Simulation summary

r²SCAN+rVV10 gives Cu1 S3 Ti1 Tl1 (P21/m) a bulk modulus K of 48 GPa.
the Bethe-Salpeter equation for an X-ray absorption spectrum (on r²SCAN's bands) predicts that Li1 Lu1 O8 W2 (P2/c) (remark: at one of O's 4 sites) has a σ_abs at the first O K-edge XAS peak (BSE) of 1.80 Mb.
Boltzmann equation in r²SCAN+rVV10 predicts that Sb8 Te9 (R-3m) has a coherence fraction κC/(κP + κC) at 300 K from r2SCAN BTE calculations of 19.98 % and a mode-averaged phonon linewidth normalized by frequency at 300 K in r2SCAN with van der Waals corrections of 3.0 %.
In the lab, Ag1 Cd2 Ga1 S4 (Pmn21) shows a density of 4.7557 g/cm³ (orthorhombic, X-ray density). r2SCAN gives Ag1 Cd2 Ga1 S4 (Pmn21) a ρ_calc of 4.70 g/cm3, a formation energy with respect to competing phases of -1 meV per atom and an E_coh of 3.17 eV/atom.
r²SCANh, of the electrons alone, at long wavelengths predicts that strontium gallate (SrGa2O4) (P63) has an optical anisotropy Δn of 0.036 and a refractive index n of 1.752.
Boltzmann equation in r²SCAN gives 9R-barium metasilicate a coherence fraction κC/(κP + κC) at 300 K from r2SCAN BTE calculations of 15.28 %, a r2SCAN Boltzmann-transport lattice thermal conductivity anisotropy (highest/lowest direction) at 300 K of 1.74, a r2SCAN BTE phonon thermal conductivity κph in the direction of poorest heat conduction at 300 K of 3.33 W/(m K), an average frequency-normalised phonon linewidth at 300 K (Boltzmann transport, r2SCAN) of 5.42 % and a lattice thermal conductivity (κxx + κyy + κzz)/3 at 300 K in r2SCAN of 4.16 W/(m K).
r²SCAN with independent particles and r²SCANh's gap predicts that stannite-type Cu2ZnSiTe4 (gap: own, wavelength: 589, thickness: 500) has a spread of the absorption onset energy E_onset between polarisations of 0.11 eV, an optical absorption coefficient α at 589 nm of 16.72 per μm, a photovoltaic efficiency limit for an absorber thickness of 500 nm of 27.2 % and an ε∞ (IPA) of 9.76.
r2SCAN predicts that Al2 Ga1 P3 (Cc) has a lattice contribution to the thermal conductivity at 300 K, maximized over direction (Boltzmann equation, r2SCAN functional) of 40.04 W/(m K).
r²SCAN, quasi-harmonic to first order gives Co1 Ni1 U1 (Imma) a mean linear thermal expansion coefficient at 300 K from r2SCAN of 14.1 ×10⁻⁶ K⁻¹, an average linear thermal expansion coefficient from 300 to 1000 K calculated with r2SCAN of 14.5 ×10⁻⁶ K⁻¹, a Grüneisen γ (300 K, r²SCAN) of 2.04 and a thermal pressure coefficient αK_T at 300 K calculated with r²SCAN of 5.89 MPa/K.
r²SCAN+rVV10 with independent particles and HSE06's gap gives Cu1 In1 Mn1 Se3 (P-4) an ε∞ (IPA) of 7.49 and an optical absorption coefficient α at 589 nm of 6.00 per μm.
derived from AMSET without the carriers' screening of phonons (r²SCAN's bands fitted to HSE06's, with spin-orbit coupling), and from the phonons' Boltzmann equation (r²SCAN) gives chalcopyrite zinc silicon arsenide a ZT_max (p-type, T = 600 K, κph scaled from 300 K) of 0.182.
r²SCAN+U gives lithium iron silicate (Li2FeSiO4) (Pmn21) (remark: without LO-TO splitting) a maximum zone-center phonon frequency (no LO-TO splitting) of 926 cm-1.
strained cells' stresses (r²SCAN) gives Bi1 Li5 S4 (Immm) a longitudinal elastic constant supplied to AMSET of 73 GPa.
r2SCAN predicts that Ag1 Ga1 Mg1 Se3 (Cm) has a ρ_calc of 4.78 g/cm3, a formation energy with respect to competing phases of 29 meV per atom and an E_coh of 3.32 eV/atom.
r2SCAN predicts that Mg1 O4 Ti2 (R3m) has a width of the transparency window above the lowest plasmon of 2.99 eV, a width of the energy window where the principal components of Re ε differ in sign of 0.29 eV, a chroma √(a*² + b*²) of 39, a lightness in CIE L*a*b* colour space of 46, an a* (redness/greenness) of 26 and a CIELAB b* of 29.
r2SCAN gives Ba2FeO4 (P21/c) an E_f of -2.4 eV/atom.